DFT results

| Crystal | Space group | System | Theory | Result |
|---|---|---|---|---|
| Cs₂AgBiSb₂ | P4̄m2, tetragonal | - | PET-MAD-S 1.6 (machine-learned potential) | GH 7.25 GPa; Hill-averaged Young's modulus 19.13 GPa; stiffness matrix element C11 27.60 GPa; stiffness matrix element C12 16.49 GPa; stiffness matrix element C13 10.63 GPa; stiffness matrix element C33 28.79 GPa |
| WMoO₆ | P2₁, monoclinic | -1% biaxial strain in the (001) plane | SevenNet-0 (machine-learned potential) | V/N 14.3 A^3/atom |